DFT results

r2SCAN+rVV10 predicts that an unsupported (101) nanosheet comprising 10 cationic layers of t-Hf₀.₅Zr₀.₅O₂ (P42/nmc) (indices based on a 3.6 × 3.6 × 5.2 Å unit cell, layered Hf/Zr ordering, bare surfaces) (remark: not checked against measurements) has a mean bond length in cation plane 1 from each surface, averaged over both sides of 2.159 Å, a mean bond length in cation plane 2 from each surface, averaged over both sides of 2.155 Å, a mean bond length in cation plane 3 from each surface, averaged over both sides of 2.154 Å, a mean bond length in cation plane 4 from each surface, averaged over both sides of 2.151 Å and a mean bond length in cation plane 5 from each surface, averaged over both sides of 2.150 Å.

r2SCAN+rVV10 gives a free-standing (011) slab of polar orthorhombic (Pca21) HfO₂ with 6 cation layers (without surface passivation, polar axis along [001]) (remark: not checked against measurements; it may have no barrier to the lower form; only metastable) an average bond distance in metal layer 1 counting from the positively polarised surface of 2.031 Å, an average bond distance in metal layer 2 counting from the positively polarised surface of 2.111 Å, an average bond distance in metal layer 3 counting from the positively polarised surface of 2.110 Å, an average bond distance in metal layer 4 counting from the positively polarised surface of 2.124 Å, an average bond distance in metal layer 5 counting from the positively polarised surface of 2.120 Å and an average bond distance in metal layer 6 counting from the positively polarised surface of 2.078 Å.